Computed values

r2SCAN gives MoP (10-10) [P-6m2] (WC-type, 16.8 Å thick slab, relaxed (1×1) surface cell, cleaved between atomic layers 1.87 Å apart, opposite faces P- and Mo-terminated, topmost P atom of the P-terminated face) (remark: r2SCAN probably overstates the clean faces' magnetism) an outward relaxation relative to the bulk-terminated position of 0.05 Å, a displacement parallel to the surface from the ideal bulk site of 0.00 Å, a partial charge from Bader analysis of -0.62 e, a nearest P–Mo separation of 2.497 Å and a local magnetic moment of 0.00 μB.

RPBE predicts that an ordered alloy with Mo substituting for 1 of 16 Ru atoms in Ru [P6_3/mmc] (neutral Ru15Mo supercell, space group P-6m2) has an average lattice constant a (per host unit cell) of 2.741 Å and a c_avg (host-cell basis) of 4.328 Å.

HSE06 predicts that Nb on Hf's site next to Zr on Hf's site in monoclinic HfO2 [P21/c] (charge 0, spin 1/2, about C1 symmetry, nucleus: Hf with 7 O at 2.05 to 2.25 Å, 3.45 Å from the atom with the most spin) (remark: hardly checked against measurements for such a metal; the isotropic part lacks core polarization) has an isotropic hyperfine coupling constant of ¹⁷⁷Hf of 7.06 MHz and a ¹⁷⁷Hf anisotropic hyperfine parameter b (A∥ = a + 2b) of -0.17 MHz.

ωB97M-V/SMD//B3LYP-D4 gives the first transition state in the aqueous oxidation of the Si-H bond of Si(SiH3)F2-H (a cluster model of silicon) by H2SO5 (3 further explicit waters, etchant at 1 mol/L, its parts already together, multistep oxidation; at this point: Si-O forms and H transfer) a Wiberg bond index (WBI) for the Si-H bond to the departing group of 0.84, a net atomic charge of the silicon centre from intrinsic atomic orbitals of 1.31 e, an IAO charge on the leaving H of -0.21 e and a Wiberg bond order (WBO) of the forming silicon–oxygen bond of 0.37.

r²SCAN molecular dynamics predicts that one impact of a neutral 50 eV Ar atom on clean Mo(110) (impact at 75° to the surface normal on a slab at 0 K, incoming line at perpendicular distances of 1.79 and 1.24 Å from two uppermost Mo atoms, depth positive below the highest host atom and negative above) (remark: one trajectory, not a mean) has a potential energy change at 0.8 fs of -0.03 eV, a potential energy change at 5 fs of -0.03 eV, a potential energy change at 9.2 fs of -0.03 eV, a potential energy change at 13.4 fs of -0.02 eV, a potential energy change at 17.6 fs of -0.02 eV and a potential energy change at 21.7 fs of -0.01 eV.

LDA on r²SCAN+rVV10 geometries predicts that a short-circuited W(110)/HfO2(001)/W(110) capacitor with a polar Pca2_1 film (8 cation planes thick, bcc W strained to fit the film, abrupt single-domain model, polarization counted from cubic fluorite, with 1 O removed for each outermost cation at its top interface, polarized toward the top interface) (remark: not checked against measurements) has an electric field across the film thickness (negative when opposing the polarisation) of -4.5 MV/cm.

ωB97X-D3(BJ) predicts that gaseous Co(CO)2(NO)(PMe3)⁻ (doublet, anion of: dicarbonyl(nitrosyl)(trimethylphosphine)cobalt) has a largest angle subtended at Co by C and N of 125 deg, a smallest C–Co–P bond angle of 99 deg, a largest angle subtended at Co by C and P of 112 deg and a N–Co–P interatomic angle of 97 deg.

PBEsol on HSE06 geometries predicts that Be on Ga's site next to a vacancy of Ga in beta-Ga2O3 [C2/m] (charge -1, spin 1/2, on the Ga site with 4 O at a mean 1.84 Å and the Ga site with 6 O at a mean 2.00 Å, about C1 symmetry, nucleus: Be with 3 O at 1.54 to 1.61 Å, part of the defect, 4.51 Å from the atom with the most spin) (remark: this charge is never the stable one; the ground state is unsure) has an A_iso(⁹Be) of 0.02 MHz, a dipolar hyperfine coupling constant T of ⁹Be (A∥ = a_iso + 2T) of -0.18 MHz, a beryllium-9 nuclear quadrupole coupling constant (NQCC) of 1.95 MHz and a Voronoi atomic spin population ρ of 0.000 electrons.

r2SCAN gives an interstitial hydrogen atom complexed with substitutional fluorine on the oxygen site in α-Al2O3 [R-3c] (spin magnetic moments of 1 and 0 μB in charge states +1 and 0, respectively) (remark: one charge is never the lowest (negative U); such values missed their lab check) a structural relaxation energy of the q = +1 state from the atomic positions of the q = 0 state of 2.91 eV and a structural relaxation energy of the q = 0 state from the atomic positions of the q = +1 state of 2.62 eV.

PBEsol gives the band of the skeletal bend at C bonded to three C and Ru (mixed with the C-C stretch of CH2 bonded to two C; skeletal bend at CH bonded to two C and Ru; the lower in wavenumber of 2 such; one mode per cell) at the reacting site after the step Ru(EtCp)2 → C14H17Ru* + H* (Ru(EtCp)2 dissociates at a C-H bond of an ethyl's CH3) on clean Ir(111) (slab model with a cell area of 1.0 nm²) (remark: such values missed their lab check in r2SCAN+rVV10; the product may have lower forms) a band position (harmonic approximation) of 591 cm-1.

ωB97X-D3(BJ) gives TS(CrO2Cl2 + SiH2Cl2 → CrO(SiH2ClO)Cl3, gas-phase addition) (singlet PES) a magnitude of the imaginary vibrational frequency of 110 cm-1 and a Hirshfeld charge of the first reactant fragment of 0.20 e.

r²SCAN+rVV10 on r²SCAN geometries predicts that Rh interstitial in hydrogenated amorphous silicon carbonitride (a-SiCN:H, 21 at.% H) (q = +1, mean over supercells) (remark: not checked against measurements; the glass is a bond-switching model; the guest binds to a flaw of the glass in some cells; may be too low, as a lower state was found) has a migration energy barrier to a distance of 10 Å, referenced to the lowest site of 3.56 eV.

DD-r²SCAN predicts that C on O's site in MgO [Fm-3m] (net spin 2 μB at charge +2 and 3 μB at charge +1) (remark: one charge is never the lowest (negative U); one vibration describes it poorly; such values missed their lab check) has an effective vibrational quantum ħΩ at charge +2 along the generalized coordinate Q between charge states +2 and +1 of 124 meV, a Huang–Rhys factor for lattice relaxation after the charge-state change +2 → +1, evaluated in charge state +1 of 100 and an effective vibrational quantum ħΩ at charge +1 along the generalized coordinate Q between charge states +2 and +1 of 49 meV.

BEEF-vdW + harmonic transition-state theory on rescaled rev-vdW-DF2 geometries and vibrations predicts that diffusion of O toward the bulk at the Si/Ti-terminated Ti5Si3(0001) surface (θ_O = 10.4 nm⁻² (5 atoms/cell), least-bound atom, IS: lowest subsurface minimum at depth ≤ 2.15 Å, FS: lowest minimum at depth 2.15–4.3 Å, rest of the adlayer still adsorbed) (remark: not checked against measurements) has a rate constant at 200 °C expressed as log₁₀(k/s⁻¹) of -11.0, a rate constant at 300 °C expressed as log₁₀(k/s⁻¹) of -6.9 and a rate constant at 400 °C expressed as log₁₀(k/s⁻¹) of -3.9.

rev-vdW-DF2 predicts that the band of the O-H stretch of weakly hydrogen-bonded OH bonded to In and Zn (one mode per cell) at the reacting site after the step O-H* + O-SiH2(NEt2)* → (O)2SiH2* + HNEt2 (earlier: SiH2(NEt2)2 binds at O-H and loses NEt2 as HNEt2) on amorphous InGaZnO4 surface model (OH coverage = 6.9 nm⁻²) (slab model with a cell area of 1.2 nm²) (remark: such values missed their lab check in r2SCAN+rVV10; one small patch, and a learned potential made the glass; the product may have lower forms) has a band position (harmonic approximation) of 3532 cm-1.

LAK on r²SCAN geometries gives an O atom (bonded to 2 Ga and 1 Zn at 1.83 to 2.00 Å) in a-GaZnO (Ga:Zn = 1:1) (non-defective cell, melt-quench realization 5) (remark: such values missed their lab check; a learned potential made the glass) a C_Q(¹⁷O) of 5.12 MHz.

TASK on r²SCAN geometries gives AlN:Sn (P6₃mc) with [Sn] = 6.7×10²⁰ cm⁻³ (1.39% of Al sites) (non-SOC calculation, ordered array of neutral impurities, host at its undoped r2SCAN lattice constants) (remark: not checked against measurements) a net magnetic moment per dopant of 1 μB, a local spin moment m_Sn of 0.21 μB and a magnetic moment on the atoms neighboring Sn of 0.48 μB.

rev-vdW-DF2 predicts that RhCl(PF3)2* on Cl-precovered Rh(211), 5.6 Cl nm⁻² (periodic surface cell of 1.78 square nanometres) (remark: a bond is so stretched that an adsorbate may be little more than its pieces; an adsorbed state may be short-lived; it may split as it lands) has a net QTAIM charge on the adsorbate of -0.14 e, a Δφ on adsorption of 0.11 eV and a largest harmonic frequency of the adsorbed species of 838 cm-1.

r2SCAN predicts that an interstitial hydrogen atom complexed with substitutional molybdenum on the tungsten site in 2H-WS2 [P6_3/mmc] (2H polytype, at the measured lattice, charge 0, Cs symmetry, atom: the defect's H, with 1 S as neighbours) has an on-site force constant along the stiffest axis (all other atoms fixed) of 14.9 eV/Å², a second-largest eigenvalue of the single-atom Hessian (all other atoms frozen) of 1.65 eV/Å², a lowest eigenvalue of the single-atom Hessian (all other atoms frozen) of 1.29 eV/Å² and a harmonic zero-point energy difference (H minus D) of 58 meV.

HSE06 predicts that N on O's site near the interface of amorphous HfO2 on amorphous InGaZn4O7 (6.5 Å into the amorphous InGaZn4O7 from interface 2, at a site bonded to 1 Ga + 1 In + 2 Zn) (remark: one site in one model; shallow levels aren't counted; includes a wider rearrangement of the stack; a more oxidized form may be more stable) has an equilibrium charge state for EF = E_VBM of a-InGaZn4O7 of 5 e and a defect charge state with the Fermi level at the conduction band edge of amorphous InGaZn4O7 of -1 e.

r²SCAN on r²SCAN+rVV10 geometries gives an N atom (in C8H24N4Ta; bonded to 2 C and Ta; N-C 1.44 to 1.46 Å, N-Ta 2.10 Å; one of 2 alike) of the adsorbed product of the step O-H* + Ta(NMe2)5 → O-Ta(NMe2)4* + HNMe2 on hydroxylated wurtzite ZnO(0001) (5.6 bridging OH/nm²) (adsorbed at a surface density of 0.92 × 10¹⁴ per cm²) (remark: the slab has an unscreened polarization field; the product may have lower forms) a Bader atomic charge q(N) in the electronic ground state of -1.26 e, a Bader charge of N with the core hole (hole charge included) of -1.19 e, a Bader electrons gained by the adsorbate upon core-hole creation (overestimates the charge transfer) of 0.23 and a range of initial-state N 1s core-level shifts among like atoms (max − min) of 0.09 eV.

PBEsol ΔSCF on r²SCAN geometries predicts that Ga on Si's site next to interstitial F in 4H-SiC [P63mc] (4H polytype, charge 0, on the Si site with 4 C at 1.89 to 1.90 Å, atom: C with 1 F at 1.47 Å and 3 Si at 1.87 to 1.88 Å, 1.5 Å from the defect) (remark: such values missed their lab check) has a carbon 1s core-electron binding energy minus its value at the same site in the defect-free lattice of 1.90 eV and a C 1s core-level shift with respect to the site-averaged pristine bulk value of 1.87 eV.

r²SCAN+rVV10 predicts that a gain peak (mostly the bend of OH bonded to Hf and Si) in the infrared difference spectrum (after less before, reacting groups only, field normal to the surface, 20 cm-1 line width) of the step O-HfBr3* + H2S → O-HfBr2(SH)* + HBr (earlier: HfBr4 binds at O-H and loses Br as HBr) on α-cristobalite SiO2(101) with 4.9 single silanols per nm² (1.6 nm² cell) (remark: such values missed their lab check in r2SCAN+rVV10; the product may have lower forms) has a band position (harmonic approximation) of 1098 cm-1.

PBEsol on HSE06 geometries predicts that substitutional gallium on the zirconium site complexed with substitutional chlorine on the oxygen site in monoclinic ZrO2 (charge -1, spin 1/2, on the O site with 3 Zr at a mean 2.09 Å, about C1 symmetry, nucleus: Zr with 7 O at 2.05 to 2.30 Å, 3.29 Å from the atom with the most spin) (remark: hardly checked against measurements for such a metal; this charge is never the stable one; the orbital term is left out, and may be large; the isotropic part lacks core polarization) has a ⁹¹Zr dipolar hyperfine term T (A∥ = a_iso + 2T) of -1.48 MHz.